{"formula": "Sr2Zn2In2GaSn3", "sg": "No. 5", "xc": "r²SCAN+rVV10", "computed electronic band gap [eV]": 0.00}
{"formula": "Hf2SnSSe5", "sg": "No. 156", "case": "+0.8% axial strain in the [11-20] direction", "xc": "r²SCAN+D3(BJ)", "lattice parameter a [Å]": 3.757, "c [Å]": 18.51, "calculated density [g/cm^3]": 6.593, "mean NN distance [Å]": 2.650, "shortest Sn–neighbor distance in the first coordination shell [Å]": 2.688, "longest Sn–X distance (X = first-shell neighbor) [Å]": 2.698}
{"formula": "Zr2Ta2SiGe", "sg": "No. 74", "case": "+2% (001) biaxial strain", "xc": "PET-OMAD-S (machine-learned potential)", "min. optical phonon freq. at Γ (imag. as negative) [cm^-1]": 53.10}
{"formula": "Ti2MoB6", "sg": "No. 191", "xc": "PBEsol", "bulk modulus [GPa]": 288}